| compound | system | method | remark | result |
|---|---|---|---|---|
| a-InGaO (In:Ga = 1:5) | Ga atom (bonded to 4 O; 3.07 Å from the defect) at an O vacancy (charge 0; the missing O was bonded to 4 Ga; nearest metals Ga at 1.9 Å, Ga at 1.9 Å, Ga at 2.4 Å, Ga at 2.8 Å and Ga at 3.1 Å) | HSE06 on r2SCAN geometries | such values missed their lab check; a learned potential made the glass; includes a lasting rearrangement of the glass; the sign means little, as η is near 1 | ⁷¹Ga QCC (C_Q) -20.3 MHz |
| sixfold-coordinated site on ScF3(100) | reaction Sc(OCH3)2* + F* + CH3OH(g) → Sc(OCH3)3* + HF(g) at a top Sc atom (originally bonded to 6 F), 1.62 nm² slab cell | rev-vdW-DF2//r2SCAN+rVV10 | not checked against measurements | energy of reaction for ligand uptake 0.52 eV |